Computed values

When hexagonal CaPdGa in P-62m, No. 189 is calculated with r2SCAN, the Bader volume averaged over Ca sites is 13.5 Å³, the Bader volume averaged over Pd sites is 26.2 Å³ and the Bader volume averaged over Ga sites is 20.1 Å³.
We ran r2SCAN+rVV10 on triclinic C₁₂H₈CdN₂O₃S₂ in P-1, No. 2 and found that its Bader volume averaged over N sites is 13.5 Å³, its Bader volume averaged over H sites is 6.1 Å³, its Bader volume averaged over Cd sites is 16.5 Å³, its Bader volume averaged over C sites is 9.7 Å³, its Bader volume averaged over O sites is 15.9 Å³ and its Bader volume averaged over S sites is 18.6 Å³.
We ran r2SCAN+rVV10 on triclinic C₁₃H₁₁NO₅S in P-1, No. 2 and found that its Bader volume averaged over C sites is 8.9 Å³, its Bader volume averaged over H sites is 6.0 Å³, its Bader volume averaged over O sites is 17.6 Å³, its Bader volume averaged over N sites is 9.5 Å³ and its Bader volume averaged over S sites is 24.9 Å³.
When Ti3Rh in Cmcm is calculated with r2SCAN, the Bader volume averaged over Ti sites is 12.6 Å³ and the Bader volume averaged over Rh sites is 24.9 Å³.
When La2Y3ScTe6 in C2/m is calculated with r2SCAN+rVV10, the Bader volume averaged over La sites is 24.2 Å³, the Bader volume averaged over Y sites is 17.4 Å³, the Bader volume averaged over Sc sites is 13.7 Å³ and the Bader volume averaged over Te sites is 40.8 Å³.
We ran r2SCAN+U on tetragonal Tl₄V₃F₁₀ in I4/mmm, No. 139 and found that its Bader volume averaged over Tl sites is 26.5 Å³, its Bader volume averaged over V sites is 9.9 Å³ and its Bader volume averaged over F sites is 13.2 Å³.
When monoclinic Ag₂MgCoF₆ in P2₁/c, No. 14 is calculated with r2SCAN+U, the Bader volume averaged over Ag sites is 17.8 Å³, the Bader volume averaged over Mg sites is 4.4 Å³, the Bader volume averaged over Co sites is 8.8 Å³ and the Bader volume averaged over F sites is 12.3 Å³.
We ran r2SCAN on rhombohedral Y₃Rh₂Ir₇ in R-3m, No. 166 and found that its Bader volume averaged over Y sites is 14.1 Å³, its Bader volume averaged over Rh sites is 15.9 Å³ and its Bader volume averaged over Ir sites is 19.2 Å³.
When orthorhombic Li₂MnS₂ in Ibam, No. 72 is calculated with r2SCAN, the Bader volume averaged over Li sites is 3.9 Å³, the Bader volume averaged over Mn sites is 13.2 Å³ and the Bader volume averaged over S sites is 33.1 Å³.
We ran r2SCAN on tetragonal HfTiNi₄Al₂ in P4/mmm, No. 123 and found that its Bader volume averaged over Hf sites is 12.8 Å³, its Bader volume averaged over Ti sites is 9.4 Å³, its Bader volume averaged over Ni sites is 16.7 Å³ and its Bader volume averaged over Al sites is 8.1 Å³.
We ran r2SCAN on orthorhombic Cu₂CdGeSe₂S₂ in Fmm2, No. 42 and found that its Bader volume averaged over Cu sites is 14.6 Å³, its Bader volume averaged over Cd sites is 20.4 Å³, its Bader volume averaged over Ge sites is 15.0 Å³, its Bader volume averaged over Se sites is 28.4 Å³ and its Bader volume averaged over S sites is 24.8 Å³.
When cubic LaYB₁₂ in Fm-3m, No. 225 is calculated with r2SCAN, the Bader volume averaged over La sites is 19.4 Å³, the Bader volume averaged over Y sites is 15.4 Å³ and the Bader volume averaged over B sites is 8.8 Å³.
We ran r2SCAN on tetragonal BaScPd₂ in P4/mmm, No. 123 and found that its Bader volume averaged over Ba sites is 25.5 Å³, its Bader volume averaged over Sc sites is 11.2 Å³ and its Bader volume averaged over Pd sites is 26.9 Å³.
When Ho₂CdS₄ spinel is calculated with r2SCAN+rVV10, the Bader volume averaged over Ho sites is 15.0 Å³, the Bader volume averaged over Cd sites is 21.0 Å³ and the Bader volume averaged over S sites is 30.5 Å³.
When orthorhombic BaIrP in Cmce, No. 64 is calculated with r2SCAN, the Bader volume averaged over Ba sites is 27.2 Å³, the Bader volume averaged over Ir sites is 25.9 Å³ and the Bader volume averaged over P sites is 21.2 Å³.
When triclinic C₁₂H₂₁NO₂ in P-1, No. 2 is calculated with r2SCAN+rVV10, the Bader volume averaged over C sites is 8.1 Å³, the Bader volume averaged over H sites is 6.5 Å³, the Bader volume averaged over O sites is 15.4 Å³ and the Bader volume averaged over N sites is 11.6 Å³.
We ran r2SCAN+U on monoclinic NaUI₄Br₂ in C2, No. 5 and found that its Bader volume averaged over Na sites is 10.5 Å³, its Bader volume averaged over U sites is 20.0 Å³, its Bader volume averaged over I sites is 52.6 Å³ and its Bader volume averaged over Br sites is 43.6 Å³.
We ran r2SCAN+rVV10 on monoclinic C₈H₁₇N₃O₄ in P2₁, No. 4 and found that its Bader volume averaged over C sites is 7.0 Å³, its Bader volume averaged over H sites is 5.4 Å³, its Bader volume averaged over O sites is 16.0 Å³ and its Bader volume averaged over N sites is 13.8 Å³.
We ran r2SCAN+rVV10 on monoclinic Ti₂VTe₆ in C2/m, No. 12 and found that its Bader volume averaged over Ti sites is 10.8 Å³, its Bader volume averaged over V sites is 11.8 Å³ and its Bader volume averaged over Te sites is 34.7 Å³.
When rhombohedral Mg₂AlCr₃S₈ in R-3m, No. 166 is calculated with r2SCAN, the Bader volume averaged over Mg sites is 6.3 Å³, the Bader volume averaged over Al sites is 4.7 Å³, the Bader volume averaged over Cr sites is 9.8 Å³ and the Bader volume averaged over S sites is 27.1 Å³.
We ran r2SCAN on tetragonal InAlN₂ in I-42d, No. 122 and found that its Bader volume averaged over In sites is 14.6 Å³, its Bader volume averaged over Al sites is 3.9 Å³ and its Bader volume averaged over N sites is 16.2 Å³.
When KTl3Th2Te6 in C2/m is calculated with r2SCAN+rVV10, the Bader volume averaged over K sites is 21.3 Å³, the Bader volume averaged over Tl sites is 33.4 Å³, the Bader volume averaged over Th sites is 24.7 Å³ and the Bader volume averaged over Te sites is 46.4 Å³.
When monoclinic Hg₃UTe₂Cl₆ in P2₁/c, No. 14 is calculated with r2SCAN+rVV10, the Bader volume averaged over Hg sites is 26.6 Å³, the Bader volume averaged over U sites is 18.9 Å³, the Bader volume averaged over Te sites is 35.4 Å³ and the Bader volume averaged over Cl sites is 31.8 Å³.
We ran r2SCAN on tetragonal NbCuGa in I4/mmm, No. 139 and found that its Bader volume averaged over Nb sites is 15.9 Å³, its Bader volume averaged over Cu sites is 12.9 Å³ and its Bader volume averaged over Ga sites is 15.7 Å³.
When monoclinic Sc₃Ni₂Si₄ in C2/m, No. 12 is calculated with r2SCAN, the Bader volume averaged over Sc sites is 10.9 Å³, the Bader volume averaged over Ni sites is 14.6 Å³ and the Bader volume averaged over Si sites is 19.3 Å³.
We ran r2SCAN+U on Ba2UVO6 in R-3m and found that its Bader volume averaged over Ba sites is 22.3 Å³, its Bader volume averaged over U sites is 14.6 Å³, its Bader volume averaged over V sites is 7.9 Å³ and its Bader volume averaged over O sites is 13.2 Å³.
We ran r2SCAN on tetragonal CaAg₁₂ in I4/mmm, No. 139 and found that its Bader volume averaged over Ca sites is 15.3 Å³ and its Bader volume averaged over Ag sites is 19.3 Å³.
When YWN3 in C2/c is calculated with r2SCAN, the Bader volume averaged over Y sites is 13.5 Å³, the Bader volume averaged over W sites is 12.2 Å³ and the Bader volume averaged over N sites is 16.7 Å³.
We ran r2SCAN on tetragonal CuAl₂AsSe₂ in I-4m2, No. 119 and found that its Bader volume averaged over Cu sites is 15.2 Å³, its Bader volume averaged over Al sites is 6.9 Å³, its Bader volume averaged over As sites is 37.8 Å³ and its Bader volume averaged over Se sites is 32.7 Å³.
When orthorhombic CrRh₆Al₅ in Immm, No. 71 is calculated with r2SCAN, the Bader volume averaged over Cr sites is 9.8 Å³, the Bader volume averaged over Rh sites is 20.7 Å³ and the Bader volume averaged over Al sites is 5.2 Å³.
We ran r2SCAN on Zr5Ru6Zn in Immm and found that its Bader volume averaged over Zr sites is 12.7 Å³, its Bader volume averaged over Ru sites is 20.5 Å³ and its Bader volume averaged over Zn sites is 13.2 Å³.
We ran r2SCAN on Ca4Cu2Al3 in C2/m and found that its Bader volume averaged over Ca sites is 17.8 Å³, its Bader volume averaged over Cu sites is 28.1 Å³ and its Bader volume averaged over Al sites is 29.7 Å³.